Simulation summary

1. O vacancy with 2 N in place of 2 O beside it near the interface of Al2O3 on cation-terminated In0.5Ga0.5As(001), In₀.₅Ga₀.₅As side, 0.1 Å from interface 1, i.e. the upper (001) face of In₀.₅Ga₀.₅As with cation termination meeting Al₂O₃: DFT (r2SCAN) (remark: one site in one model; one charge is only metastable; the same calculation in HSE06 missed its lab check) Fermi level position above the In₀.₅Ga₀.₅As VBM where the stable charge state changes between +1 and 0 -0.78 eV, Fermi level position above the In₀.₅Ga₀.₅As VBM where the stable charge state changes between 0 and -1 0.34 eV